monoclinic sodium cobalt aluminum fluoride NaCo2AlF8 (space group P2/m) was studied in r2SCAN+U, where its hole mass 16° off the ab-plane normal equals 37 m_0.

Within r2SCAN+rVV10, tetragonal rubidium thallium chloride Rb4TlCl5 (space group I4/m) is found to have a hole eff. mass (ab plane) of 42 m_0 and a c-axis hole mass m_h,c of 0.45 m_0.

Within r2SCAN+rVV10, monoclinic C2H8Cl3CuN (space group C2/c) is found to have an effective hole mass along a direction tilted 3° from the c axis of 13 m_0.

Within r²SCAN, Ba3Sc2(PO4)4 (space group P21/c) is found to have an effective hole mass along a direction tilted 11° from the c axis of 7.5 m_0, a hole effective mass along the b axis of 11 m_0 and a hole effective mass at 11° from the normal to the bc plane of 31 m_0.

triclinic C40H32N2O4 (space group P-1) was studied in r2SCAN+rVV10, where its hole effective mass at 7° from [1−1−1] equals 2.2 m_0, its hole effective mass at 16° from [1−11] equals 6.3 m_0 and its hole effective mass at 13° from [110] equals 39 m_0.

tetragonal I6 Po1 Rb2 (space group I4/m) was studied in r2SCAN+rVV10, where its hole eff. mass (ab plane) equals 0.89 m_0.

monoclinic manganese scandium titanium oxide MnSc2TiO6 (space group P2_1/c) was studied in r2SCAN+U, where its hole effective mass along the b axis equals 15 m_0 and its effective hole mass along a direction tilted 12° from the c axis equals 22 m_0.

triclinic C2H6Cl3O2Ta (space group P-1) was studied in r2SCAN+rVV10, where its hole effective mass at 4° from the b axis equals 6.6 m_0 and its hole effective mass at 18° from the normal to the bc plane equals 29 m_0.

orthorhombic Ge1 Se3 Ti1 (space group Pnma) was studied in r2SCAN+rVV10, where its hole effective mass along the b axis equals 0.50 m_0, its effective mass of holes in the a direction equals 0.71 m_0 and its c-axis hole mass m_h,c equals 3.2 m_0.

Within r²SCAN, triclinic barium bismuth iridium oxide Ba2BiIrO6 (space group P-1) is found to have a hole effective mass at 24° from the b axis of 1.8 m_0, a hole mass 31° off the ab-plane normal of 4.5 m_0 and a hole effective mass at 2° from the normal to the bc plane of 23 m_0.

rhombohedral As1 Si1 Te3 (space group R-3) was studied in r2SCAN+rVV10, where its hole eff. mass (ab plane) equals 0.47 m_0 and its c-axis hole mass m_h,c equals 0.62 m_0.

Within r2SCAN+U, triclinic lithium titanium vanadium oxide LiTiV2O6 (space group P1) is found to have an effective hole mass along a direction tilted 7° from the c axis of 3.9 m_0, a hole effective mass m_h* at 21° from the b* axis of 6.5 m_0 and a hole effective mass at 5° from the normal to the bc plane of 11 m_0.